Computed values

When ordered Cu$_2$Ge$_{0.5}$Si$_{0.5}$O$_4$ [I$\bar{4}$, No. 82] is calculated with DFT-PBE, the formation energy per atom is -1.1 eV atom⁻¹.
When Ga$_2$S$_2$Te [I4$_1$md, No. 109] (at a pressure of 4 GPa) is calculated with PET-OMat-S+D3(BJ) (machine-learned potential) (remark: without LO-TO splitting), the highest-frequency Γ mode without LO–TO splitting is 411 cm-1.
When Ga$_2$AlSbAs$_2$ [Cm, No. 8] (under biaxial strain of +2% in the (001) plane, other dimensions fixed) is calculated with DFT (LDA), the m$_e$* is 0.03 m_e.
When ordered Hf$_{0.25}$Zr$_{0.75}$Se$_2$ [I$\bar{4}$2m, No. 121] is calculated with DFT-PBE, the formation energy per atom is -1.1 eV atom⁻¹.
We ran DFT-PBEsol on In$_2$AlP$_2$As [Imm2, No. 44] and found that its crystal density is 4.454 g/cm^3, its ⟨d$_{NN}$⟩ is 2.441 angstrom, its a is 4.113 angstrom, its lattice constant b is 12.28 angstrom, its unit cell dimension c is 5.810 angstrom and its average distance from the Al site to its 4 nearest neighbors is 2.417 angstrom.
When ordered Hg$_{0.5}$Zn$_{0.5}$Se$_{0.5}$Te$_{0.5}$ [R3m, No. 160] (fixed CdZnSeTe cell) is calculated with DFT-PBE, the ⟨d$_{NN}$⟩ is 2.635 angstrom and the average distance from the Hg site to its 4 nearest neighbors is 2.768 angstrom.
When niobium vanadium oxide (NbVO$_5$) [Cm, No. 8] ((001) plane strained biaxially by -1.5%) is calculated with DFT-PBEsol, the m$_e$* is 1.43 m_e.
We ran GLLB-SC on boron nitride [P$\bar{6}$m2, No. 187] (under biaxial strain of +3% in the (0001) plane, other dimensions fixed) (remark: doubtful) and found that its hole effective mass (harmonic mean over directions) is 1.597 m_e.
We ran DFT (LDA) on titanium niobium carbide (Ti$_3$NbC$_4$) [P$\bar{4}$3m, No. 215] (-2% strain applied along the [110] axis) and found that its electronic density of states near the Fermi level (within about 0.2 eV) is 0.407 states/eV per atom, its strain energy per atom is 2.480 meV/atom and its uniaxial stress (tension positive) is -3.275 GPa.
We ran DFT-PBEsol on ordered Mg$_{0.5}$Cd$_{0.25}$Zn$_{0.25}$O [P3m1, No. 156] (+4.5% shear deformation between [1$\bar{1}$00] and [0001]) and found that its calculated band-gap energy is 0.9 eV.
When intermetallic BaPd$_5$ [P6/mmm, No. 191] is calculated with PET-OMAD-S (machine-learned potential), the V/N is 19 Å³ per atom.
We ran PET-OMAD-S (machine-learned potential) on Al$_2$B$_3$N$_5$ [R3m, No. 160] and found that its V/N is 8 Å³ per atom.
We ran MACE-MPA-0 (machine-learned potential) on cubic perovskite thallium manganese fluoride (fixed KMnF$_3$ cell) and found that its bulk modulus B is 70 GPa.
We ran DFT-PBE on intermetallic PdInSn [P3m1, No. 156] and found that its electronic density of states near the Fermi level (within about 0.2 eV) is 0.374 states/eV per atom and its mean carrier speed at the Fermi energy is 8.188 10⁵ m/s.
We ran DFT-r2SCAN on zinc metastannate [R32, No. 155] (at a pressure of 7.5 GPa) and found that its m$_e$* is 0.23 m_e.
We ran PET-OMat-S (machine-learned potential) on iron nickel boride (Fe$_3$NiB$_4$) [Pm, No. 6] ((010) plane strained biaxially by +2.4%) and found that its strain energy per atom is 11.03 meV/atom and its mean in-plane stress (negative in compression) is 8.944 GPa.